Calculated properties

tetragonal LiBePS4 (I-4) / GGA-PBEsol / CBM effective mass: 1.34 m0